Simulation summary

SrSnHgO₂Br₂ (Cm, monoclinic) by r2SCAN meta-GGA → formation energy -1.63 eV per atom